Compound  Space group  Case  Theory  Remark  Substitution energy [eV]
WSi4C5  P3m1  germanium substituting for silicon (site 2 of 4), 1 in every 16 substituted  DFT (PBEsol)  -  1.3
Ta3NbV2C6  P4mm  zirconium substituting for vanadium (site 1 of 2), 1 in every 8 substituted  hybrid DFT (HSE06)  -  -1.2
In4GaP2As3  C2  Cd substituting for In (next to 3 As and 1 P), 1 in 12  SG4  doubtful: it includes the strain energy of another functional's geometry  0.9
MgCu2SiS4  I-42m  antimony substituting for silicon, 1 in every 4 substituted  r2SCAN+SOC  doubtful: it includes the strain energy of another functional's geometry  2.7